When the band of the skeletal bend at C bonded to two C and Si (mixed with the C-C stretch of CH bonded to two C; antisymmetric Si-O stretch of O bonded to two Si; one mode per cell) at the reacting site after the step O-H* + SiPh(OMe)3 → O-SiPh(OMe)2* + MeOH on (101) surface of α-cristobalite SiO2 with 4.9 Q³ silanols/nm² (supercell cross-section 1.6 nm²) is calculated with r2SCAN+rVV10 (remark: such values missed their lab check in r2SCAN+rVV10; the product may have lower forms), the harmonic wavenumber is 1147 cm-1.
We ran r2SCAN meta-GGA on substitutional platinum complexed with oxygen in an interstitial position in diamond cubic silicon (Fd-3m) (charge -1, Cs symmetry, local vibrational mode: the 2nd highest of 2, mostly of atoms other than the defect's O) and found that its harmonic wavenumber is 597 cm-1 and its harmonic wavenumber (64-site cell, one k-point) is 592 cm-1.
We ran r2SCAN+rVV10 on the band of the antisymmetric C-H stretch of CH3 bonded to N (2 modes per cell) at the reacting site after the step N-H* + SiMe2(NMe2)2 → N-SiMe2(NMe2)* + HNMe2 on β-Si3N4(0001) with 6.0 NH2 and 6.0 NH per nm² (1.5 nm² cell) (remark: such values missed their lab check in r2SCAN+rVV10; the product may have lower forms) and found that its harmonic wavenumber (intensity-weighted mean) is 3098 cm-1, its anharmonic wavenumber (Morse estimate) is 2966 cm-1 and its harmonic wavenumber with D in place of H is 2290 cm-1.